r2SCAN meta-GGA predicts that the Cu 2p core level of stannite Cu2ZnGeS4 (I-42m) (reference: copper, in space group 225) has a core-level-to-VBM binding energy difference of 932.43 eV, a core-electron binding energy shift (ΔCEBE) of -0.27 eV, an initial-state contribution to the core-level shift of -1.19 eV and a final-state relaxation component of ΔBE of 0.92 eV. HSE06 hybrid DFT gives Sr 3d5/2 core-level photoemission in barium strontium titanium oxide (Ba3SrTi4O12) (#107) a core-level-to-VBM binding energy difference of 129.90 eV.